When LiNa<sub>5</sub>S<sub>3</sub> [Imm2] is calculated with DFT-PBEsol, the compression modulus is 31 GPa.

When cubic Rb<sub>2</sub>Se (+1.5% biaxial strain in the (001) plane) is calculated with DFT-PBEsol, the compression modulus is 14 GPa.